Simulation summary

- SrCuO2 in Cmcm, F substituting for O (3-fold site), 1 in 16: SevenNet-0 (machine-learned potential) energy of substitution -0.89 eV
- Y$_2$PtPd$_5$ in Pbam, neutral platinum on the yttrium site, 32 atoms per supercell: OFR2 mean density of states in a window of roughly ±0.4 eV centred on E$_F$ 0.682 states/eV per atom